Simulation summary

interstitial O defect in the near-interface region of a SiO2/4H-SiC(1-100) stack, depth 1.8 Å in 4H-SiC (interface 2), coordination 1C+1Si for q = +2, 3Si for q = -2; HSE06 (remark: one site in one model; this method missed its lab check); isotropic C-13 hyperfine parameter of the atom with the largest spin population, charge +1 110.4 MHz